Q: What does PBEsol give for the (110) surface of B2 CoSi (9.7 Å film)?
A: The net moment is 0.18 μB per atom.